At the PBE level, the neutral Ti self-interstitial in titanium orthosilicate (I-4m2) (biaxial ε∥ = -1.5%, (001) plane in the ordered lattice's basis, cell size 24 atoms) (remark: doubtful) shows a maximum site-projected spin moment of 1.261 μ_B. According to PET-OMat-S (machine-learned potential), chromium(III) tantalate (I41md) has a cell volume per atom of 11.3 Å³ per atom. According to rev-vdW-DF2, SnPtS4 (C2/m) has a cell volume per atom of 21.1 Å³ per atom. At the HSE06@PBE level, the (110) surface of PbSnO2 (Imma) (3.9 Å film) shows a computed band gap of 2.22 eV. At the PBE+D3(BJ) level, a two-dimensional crystal of PbTiCl3I3 (P3) (2-layer) (remark: doubtful) shows a conduction band minimum below the vacuum level of 5.21 eV. At the HSE06@PBE level, the (110) surface plane of stishovite (silicon(IV) oxide) (P42/mnm) (film thickness 9.0 Å) shows an ionization potential (IP) of 9.13 eV. In experiments on SiO2 (amorphous), the ionisation energy is 9.4 eV. According to r²SCAN, a neutral Ti-on-V antisite in VTiSi2 (Pmmm) (32-atom cell, from the pure elements) has a ΔEf of -0.38 eV. According to PW91, the ScLuO3(001) surface (C2/m) (film thickness 11.7 Å) (remark: doubtful: it includes the strain energy of another functional's geometry) has a specific surface energy of 0.93 J m⁻². At the r²SCAN level, the Hf2TaNbC4(010) surface (C2/m) (film thickness 4.8 Å) shows a workfunction of 3.79 eV. According to PBE, Ba4ZrTiSn2O12 (I4/mmm) has a K0 of 146 GPa. At the PBE+D3(BJ) level, the CaBe2Ge2(100) surface (P4/nmm) (film thickness 6.1 Å) shows a workfunction of 4.15 eV. According to LDA, the ordered NbAs0.5P0.5(010) surface (Cm) (film thickness 6.8 Å) has a workfunction of 4.56 eV. At the HSE06@PBE level, the (110) surface of Na2PS3 (C2/m) (5.6 Å film) shows a conduction band minimum below the vacuum level of 1.64 eV. According to LDA, a sheet of WMoSe4 (C2/m) (2 layers) has a conduction band minimum below the vacuum level of 4.22 eV. According to PBE, Pb3SSeTe (P3m1) has a modulus of rigidity (Hill average) of 26.37 GPa, a Young's modulus (Voigt–Reuss–Hill average) of 66.27 GPa, an elastic stiffness constant C11 of 78.69 GPa, an elastic stiffness constant C12 of 24.15 GPa and an elastic stiffness constant C13 of 34.03 GPa. At the PET-OMAD-S (machine-learned potential) level, ordered Si1.5Ge0.5C (Imm2) shows a modulus of rigidity (Hill average) of 106.8 GPa and a Young's modulus (Voigt–Reuss–Hill average) of 259.7 GPa.